- aqueous oxidation of the Si-Si bond of Si(OH)3-SiH2PH2 (a cluster model of phosphorus-doped silicon) by peracetic acid, stepwise oxidative pathway, 1 M etchant, 3 added explicit waters: B3LYP-D4/C-PCM (remark: this method missed its lab check) Gibbs energy rise at 25 °C (between the two points that set ωB97M-V's barrier) 72.1 kJ/mol
- polar orthorhombic (Pca21) ZrO2 with Ti on 12.5% of the cation sites, clamped to the polar phase's (111) plane at -2% biaxial strain, in its own lowest orientation, one quasi-random Zr28Ti4O64 cell: r²SCAN+rVV10 (remark: not checked against measurements) shortest edge of the pseudocubic cell 4.990 Å, middle edge of the pseudocubic cell 5.009 Å, longest edge of the pseudocubic cell 5.205 Å
- intermediate in the gas-phase protonolysis reaction W(OH)3Br2 + H2O → W(OH)4Br + HBr, doublet, whose only reacting bonds are the old H-O and the new W-O: ωB97M-V//ωB97X-D3(BJ) (remark: not checked against measurements; strong spin-orbit coupling is left out) enthalpy at 298 K relative to the separated reactants -15.2 kJ/mol
- the aqueous reaction HCl + Sn(OH)3(OSnF3) → SnF3Cl + Sn(OH)4, undissociated molecules at 1 mol/L in pure water, no explicit solvent: DLPNO-CCSD(T)/CBS//B3LYP-D4 plus ωB97M-V/SMD solvation (remark: checked against only a few measurements) Gibbs energy of reaction at 25 °C -45.0 kJ/mol
- zircon-type HfSiO4, defect pair of a F atom occupying an O lattice site and a Ti atom occupying a Hf lattice site (F_O–Ti_Hf), charge -1, spin 1, about Cs symmetry, nucleus: Si with 4 O at 1.61 to 1.64 Å, 3.61 Å from the atom with the most spin: hybrid DFT (HSE06) net spin on the atom (in its Voronoi cell) 0.003 electrons, net p spin on the atom (in its PAW sphere) 0.001 electrons, net d spin on the atom (in its PAW sphere) 0.001 electrons
- SiCl2I2* dissociation to SiClI2* + Cl* over Si-terminated HfSi(210) (lattice constants b < c < a): RPBE//rev-vdW-DF2 (remark: it probably has a faster way to split) energy of the transition state relative to the gas-phase reactant -0.66 eV
- near-interface Ge dangling bond backed by three Ge, GeO2 on Ge(111), 0.9 Å into the Ge from interface 2, total charge 0, reaction: Ge• + H2 → Ge-H + H: LC-ωPBE (remark: one path at one site in one model; the released atom ends up bonded, not free; not checked against measurements) forward barrier 1.27 eV, reverse barrier 0.80 eV, reaction energy (final less initial state) 0.47 eV
- amorphous InGaZnO_x (In/Ga/Zn molar ratio 2/3/1), O atom (bonded to 2 In and 1 Ga; 2.56 Å from the defect) at interstitial H (charge +1; as a hydroxyl; nearest metals In at 2.5 Å, In at 2.6 Å, In at 2.8 Å, In at 2.9 Å and Ga at 3.1 Å): DFT (r2SCAN) (remark: such values missed their lab check; a learned potential made the glass) quadrupole coupling C_Q of ¹⁷O 6.31 MHz, field-gradient asymmetry η 0.34